DFT results

Co2Fe2Ni7Pt (Pmm2, no. 25), biaxial ε_∥ = +1.5%, (001) plane / PBE / magnetic moment 1.13 μB per atom
CdCrSe2 (R3m), +1% uniaxial strain along [11-20] / PBEsol / magnetic moment 1.00 μB per atom
Co3F8Zn (P2/m, no. 10), +1.5% strain applied along the [010] axis / WC / magnetic moment 0.75 μB per atom
MnFe3Ni4 (I4/mmm) / WC / magnetic moment 1.73 μB per atom
Co3Fe8Ni (Pm-3m, no. 221) / PBE / magnetic moment 2.30 μB per atom
CoNi2 (P-3m1, no. 164), [1-100], [0001] shear strain component = +2.25% / r2SCAN / magnetic moment 1.07 μB per atom
MnB2 (manganese diboride) (P6/mmm, no. 191), biaxial ε_∥ = -2.4%, (11-20) plane / r2SCAN (remark: not the ground state) / magnetic moment 0.87 μB per atom [experiment: unstrained MnB2 (AlB2 type, P6/mmm): saturation moment per atom 0.0633 μB]
Br6K3Mo (Fm-3m, no. 225) / PBE / magnetic moment 0.30 μB per atom
NiNb2O6 (P42/mnm) / PBE / magnetic moment 0.22 μB per atom
Cr3Cu2O7 (P21/m, no. 11) / PBE+U / magnetic moment 0.50 μB per atom
Co5Fe2Pd3 (P3m1, no. 156) / LDA / magnetic moment 1.34 μB per atom
AlF7K2Ni (Imma, no. 74) / PBE+U / magnetic moment 0.00 μB per atom
LiMnO4Sn (Imma, no. 74) / PBE+U / magnetic moment 0.00 μB per atom
Eu6Hf3S16Zr2 (I4/mmm, no. 139) / PBE+U / magnetic moment 1.56 μB per atom
Co7Ge6Ta4 (Im-3m, no. 229) / PBEsol / magnetic moment 0.26 μB per atom
H2CoSeO5 (C2/c), -3% biaxial strain in the (001) plane / PBE / magnetic moment 0.33 μB per atom